According to GGA-PBE, NiAg3 [Pm-3m] (remark: doubtful) has a DOS within ~0.2 eV of EF of 0.564 states/eV per atom.